Hf4NiSi in P4/mcc, neutral Hf-on-Ni antisite, 24-atom cell, from the pure elements; PBEsol; defect formation energy: 2.35 eV
Al2LaSc in #123; r²SCAN+SOC; volume: 23.3 Å³/atom
Bi2CaCs2Mg in #115; r2SCAN; calculated band gap: 1.07 eV
V2W in #139, neutral interstitial O (O_i), 27-atom cell; r²SCAN+D3(BJ)-ATM; density of states within about 0.4 eV of the Fermi level: 0.909 states/eV per atom
S3SeTaTl3 in #160; AM05; calculated widest gap near the Fermi level: 2.229 eV; calculated gap between filled and empty levels: 2.229 eV
As4Ga3In2P(100) surface in #44, 8.2 Å film; HSE06; calculated smallest direct gap: 1.664 eV
Bi3O7Si in #173, neutral Si vacancy (V_Si), 44-atom cell; r2SCAN; density of states within about 0.4 eV of the Fermi level: 0.033 states/eV per atom
Th3P4-type As4Th3, Sn incorporated on the As sublattice (Sn_As), 1 in 16; r2SCAN; calculated gap between filled and empty levels: 0.000 eV